formula; space group; system; functional; result
Nb₂O₆Sc; P-1; -; MACE-MPA-0 (machine-learned potential); bulk modulus 172 GPa
TiAuAl; P63/mmc; -; DFT-HSE06; calculated E_gap 0.00 eV
Sr2Mg2SiGe; Pmma; -; PET-OMAD-S (machine-learned potential); E − E(P4mm ordering) -0.486 meV/atom
ZrMnZn3Hg; R3m; +2.4% uniaxial strain along [0001]; DFT-PBEsol; average volume per atom 16.0 Å³ per atom